crystal & symmetry & case & theory & remark & result \\
\hline
Cl-covered InP(110) at a coverage of 5.4 Cl atoms/nm², starting from the clean surface & - & in-plane supercell area: 1.47 nm2 & r²SCAN+rVV10 & a rebuilt layer, which a real surface needn't reach & mean Bader charge (added Cl bonded to 1 In) -0.58 e; mean Cl-In bond length (added Cl bonded to 1 In) 2.344 Å \\
gas-phase reaction TaCl4(NHiPr) → TaCl4(NH2) + propene & - & - & PBE0-D3(BJ) & - & magnitude of the transition state's imaginary frequency 429 cm-1; C-H distance in the transition state (breaking bond) 1.150 Å; N-C distance in the transition state (breaking bond) 2.850 Å; N-H distance in the transition state (forming bond) 2.024 Å \\
bare C54-TiSi2(001) & - & O atom (bonded to C, and to Si and Ti of the surface) of intact adsorbed HCOOH, coverage 0.64 per nm² & r²SCAN on r²SCAN+rVV10 geometries & the thin slab distorts; the surface is metastable, as it has a lower form & Bader charge of O (ground state) -1.36 e; Bader charge of O (with the core hole, counting its charge) -0.83 e; adsorbate's gain of Bader electrons with the core hole (which overstates the charge transfer) 0.44 \\
α-cristobalite SiO$_{2}$(101) surface with 4.9 Cl atoms per nm² & - & Mo(CO)6 adsorbed, 1.63 nm² periodic slab model & HSE06-D3(BJ)//r²SCAN+rVV10 & not checked against measurements & molecular adsorption energy (negative if bound) -0.54 eV \\
amorphous In-Ga-Zn oxide (In:Ga:Zn = 1:1:4) & - & O atom (bonded to 4 Zn; 3.14 Å from the defect) at an O vacancy holding one H (charge -1; as H on metal; the missing O was bonded to 4 Zn; nearest metals Zn at 1.5 Å, Zn at 1.7 Å, In at 2.1 Å, Zn at 2.7 Å and Zn at 3.3 Å) & LAK on r²SCAN geometries & such values missed their lab check; a learned potential made the glass; it may ionize in a larger cell; metals trap two of the electrons, and in HSE06 such forms are almost never as stable as charge +1 & quadrupole coupling C_Q of ¹⁷O -2.12 MHz \\
gaseous RuO & - & name: ruthenium monoxide & B2GP-PLYP-D3(BJ)//ωB97X-D3(BJ) & not checked against measurements; a ground state's spin is unsure & adiabatic ionization energy 8.44 eV \\
W(110) (clean surface) & - & Mo(CO)6 adsorbed on a full inhibitor layer of trimethylamine (bound by NMe3 → C3H8N* + ½ H2; 3.4 per nm²), less one molecule per cell,, 1.48 nm² periodic slab model & r²SCAN+rVV10 & - & shortest distance from the molecule's O to the surface's W 2.22 Å; height of the precursor's Mo above the undisturbed layer's top heavy atom 2.1 Å; net Bader charge of the adsorbed molecule -0.39 e \\
a single Cu adatom on Si(100)-(2×1), with one OH and one H on each dimer, and every OH on the same side of the row & - & unreacted with the surface & HSE06+D3(BJ)//r²SCAN+rVV10 & the same calculation in r2SCAN+rVV10 missed its lab check; an atom lies within the surface & binding energy against the free atom (positive if bound) 1.83 eV \\
gas-phase oxidative addition MoCp(CO)(NO) + SiH4 → MoH(SiH3)Cp(CO)(NO) & - & - & ωB97X-D3(BJ) (ωB97X-V for some structures) & the bond is only partly broken in the product & reaction entropy at 298 K and 1 bar -151.7 J/(mol K); zero-point contribution to the reaction enthalpy 8.7 kJ/mol \\
In- and Ta-codoped o-HfO$_{2}$ (Pca2₁), In at 3.12% and Ta at 3.12% of the cation sublattice & - & fully relaxed, one Hf$_{30}$InTaO$_{64}$ special quasirandom structure (SQS), single-domain, x_1 along the long axis and x_3 along P, with P referenced to fluorite & r²SCAN+rVV10 & - & clamped-ion piezoelectric constant e33 0.62 C/m²; internal-strain part of the piezoelectric constant e33 -2.02 C/m²; clamped-ion elastic constant C33 453 GPa \\
gas-phase reaction SiMe3(NHSiMe3) + H2O → SiMe2(NHSiMe3)(OH) + CH4 & - & - & ωB97M(2)//PBE0-D3(BJ) & not checked against measurements; the barrier from the reactants' complex may be much higher & activation enthalpy at 298 K (one step, from separated reactants) 185.7 kJ/mol \\
zinc-blende aluminum arsenide & F$\bar{4}$3m, cubic & iridium replacing aluminum & DD-RSH-CAM & - & distance from the Ir atom to its nearest neighbour, As (charge -2) 2.40 Å; displacement of the Ir atom from the lattice site (charge -2) 0.25 Å \\